Calculated properties

Ca2Ge2Sc3Si2 (P2_1/c)
functional: DFT-PBE
largest atomic moment: 0.16 μB
magnetisation: 0.04 T
size of the spin polarisation at Fermi level: 8 %
lead of parallel spins over the best other order: 7 meV per magnetic atom

LaMg2 (P6/mmm)
functional: DFT (r2SCAN)
density: 3.65 g/cm³
energy above competing phases: 32 meV/atom
cohesive energy: 2.57 eV/atom
states at Fermi level: 0.80 per eV per atom
expt.: LaMg2 (Fd-3m): density = 3.677 g/cm³

Fe2S3V (C2/c)
functional: DFT (r2SCAN)
calculated band gap: 0.0 eV

Ga2MgN4Zr (P-3m1)
functional: r²SCAN+rVV10
density: 5.59 g/cm³
energy above competing phases: 154 meV/atom
cohesive energy: 5.17 eV/atom